Computed values

| formula | symmetry | functional | VRH shear modulus G [GPa] | VRH Young's modulus [GPa] | Poisson's ratio νH in the Hill approximation | Vickers hardness predicted by an empirical model [GPa] | isotropic aggregate VP [km/s] | polycrystalline shear wave velocity [km/s] |
|---|---|---|---|---|---|---|---|---|
| Ga7As3Sb4 | Cm | PET-OMAD-S (machine-learned potential) | 31.01 | 77.77 | 0.254 | 4.682 | 4.136 | 2.375 |